Ni2CuZn4 (I4/mmm); r2SCAN; volume 12.2 Å³/atom